1. C₁₃H₁₃Cl₂NO (P2₁): HSE06 calculated bandgap 4.72 eV